First-principles data

[DFT (PBEsol)] Ca2CoO3 in Immm, on the lattice of Ca2MnO3: mean nearest-neighbour distance = 2.240 Å, average nearest-neighbor distance at the 6-coordinate Co site = 2.244 Å
[DFT (LDA)] MgSnS2 in Pmmm, No. 47: density of states within about 0.4 eV of the Fermi energy = 0.070 states/eV per atom
[DFT (r2SCAN)] ordered In0.75Al0.25P0.5As0.5 in Cmm2, No. 35: mean atomic volume = 25.6 Å^3/atom
[DFT (LDA)] ZrIrSi in P-62m, No. 189: density of states within about 0.2 eV of the Fermi energy = 0.351 states/eV per atom
[DFT (r2SCAN)] Ta2O5 in Pbam: unit-cell parameter a = 5.635 Å, cell parameter along the b axis = 12.04 Å, c = 3.569 Å, density ρ = 6.059 g/cm³, mean nearest-neighbour distance = 1.863 Å, shortest O–X distance (X in the first shell) = 1.818 Å [expt.: Ta2O5 (α (tetragonal)): density 8.37 g/cm³ (296 K)]
[PBEsol0] MgY2Se4 in I-4, No. 82, on the lattice of MgIn2Se4: calculated energy gap = 3.63 eV
[hybrid DFT (HSE06)] Co5Al6 in Immm, No. 71, -0.8% uniaxial strain along [100]: density of states within about 0.4 eV of the Fermi energy = 0.249 states/eV per atom, total energy per atom referenced to zero strain = 0.826 meV/atom, σ (uniaxial, tension positive) = -2.739 GPa
[evGW0@r2SCAN] Rb5AgO2Te in P4/mmm, No. 123: calculated lowest direct band-gap energy E_dir = 2.756 eV